{"formula": "HfTaNbC3", "sg": "P3m1", "case": "+1.2% biaxial strain parallel to (11-20)", "xc": "PBEsol+DMFT", "calculated VBM–CBM gap [eV]": 0.0}
{"formula": "LiScSn2O6", "sg": "R3", "case": "in the LiAlSn2O6 lattice", "xc": "r2SCAN", "calculated VBM–CBM gap [eV]": 4.0}
{"formula": "MgZn2SeTe2", "sg": "Imm2", "case": "[100]–[010] shear strain: +2.25%", "xc": "HSE06", "calculated VBM–CBM gap [eV]": 2.5}
{"formula": "CsCu2VS4", "sg": "Ama2", "xc": "HSE06", "calculated VBM–CBM gap [eV]": 2.2}
{"formula": "ordered Ba0.5Sr0.5F", "sg": "R-3m", "case": "+1.5% biaxial strain parallel to (0001)", "xc": "optB86b-vdW", "calculated VBM–CBM gap [eV]": 0.0}
{"formula": "Ba2CuAgO3", "sg": "Cm", "xc": "RS-DDH", "calculated VBM–CBM gap [eV]": 3.8}
{"formula": "ordered Mg2In0.5Ga0.5NbN4", "sg": "Pm", "xc": "r2SCAN", "calculated VBM–CBM gap [eV]": 3.2}
{"formula": "ScHfRuPt", "sg": "F-43m", "xc": "HSE06", "calculated VBM–CBM gap [eV]": 0.0}